## Si(100)-(2×1):Cl with one Cl on each dimer atom, etch step (*Si)2(*SiCl)SiCl + H(g) → Si-H-Si, with the radical bridging the two atoms whose bond has parted (H• breaking the Si-Si back bond), 1.18 nm² cell
r²SCAN+rVV10 results
remark: its electronic state is in doubt
new silicon–hydrogen bond length in the product: 1.64 angstrom

## Si0.5Ge0.5(100)-(2×1), with one F on each dimer atom, etch step H(g) → H (on its neighbour Si), with the surface's Ge-Si parted (the first reaction of H• near the Ge-Si dimer bond of (*Si)2(*SiF)GeF), at a site where one Si atom starts bonded to F at 1.59, Ge at 2.38, Ge at 2.39, Ge at 2.46 Å, 1.22 nm² cell
r²SCAN+rVV10 results
remark: its electronic state is in doubt; one random arrangement of the alloy
new silicon–hydrogen bond length in the product: 1.49 angstrom